Calculated properties

formula & space group & system & functional & result \\
\hline
GaAlPSb & I2₁2₁2₁ & +3.6% shear strain between [100] and [001] & GGA-PBEsol & CBM effective mass 0.09 m0 \\
Pb₂HfSnO₆ (lead hafnium tin oxide) & P4mm & - & HSE03 & calculated band gap 3.34 eV \\